According to r2SCAN ΔSCF on r2SCAN+rVV10 geometries, a surface Hf atom (bonded to 3 O and 4 F, and to F of the adsorbate; 2.0 Å below the adsorbate-free surface's top heavy atom) beside reacted SF4 (split into F3S (with no bond to the surface) and F (on Hf)) on fluorinated monoclinic HfO2(-111), with 18.3 F per nm² (coverage 0.76 per nm²) (remark: its lab check passed, but had no case like this; the surface is metastable, as it has a lower form; other products may be lower; less sure for a transition metal in a compound) has a Hf 4f7/2 BE shift from the substrate signal of 1.05 eV, a Hf 4f7/2 XPS shift due to initial-state effects, measured from the substrate's own peak of 0.75 eV and a final-state relaxation term in BE(Hf 4f7/2) − BE(substrate Hf 4f7/2) of 0.30 eV.